Within r²SCAN, interstitial tantalum (Ta$_{i}$) in diamond-cubic Ge (space group Fd$\bar{3}$m, #227) (remark: this charge state isn't settled) is found to have a Bader charge of the Ta atom in charge state +2 of 1.03 e.
Interstitial tantalum (Ta$_{i}$) in cubic CeO$_{2}$ was studied in r²SCAN (remark: this charge state isn't settled), where its Bader charge of the Ta atom in charge state +5 equals 2.84 e, its Bader charge of the Ta atom in charge state +3 equals 2.47 e and its Bader charge of the Ta atom in charge state +1 equals 2.23 e.
Tantalum replacing aluminum (Ta$_{Al}$) in Al$_{7}$BN$_{8}$ (space group Cm, #8) (alloy with ordered site occupancy, 4b crystallographic site with 4 adjacent nitrogen atoms, 1.90 Å away on average) was studied in r²SCAN, where its Bader charge of the Ta atom in charge state +2 equals 2.52 e, its Bader charge of the Ta atom in charge state +1 equals 2.17 e, its Bader charge of the Ta atom in charge state 0 equals 1.68 e, its Bader charge of the Ta atom in charge state -1 equals 1.22 e and its Bader charge of the Ta atom in charge state -3 equals 0.92 e.
Within r²SCAN, interstitial tantalum (Ta$_{i}$) in rutile SnO$_{2}$ is found to have a Bader charge of the Ta atom in charge state +5 of 2.95 e and a Bader charge of the Ta atom in charge state +3 of 2.63 e.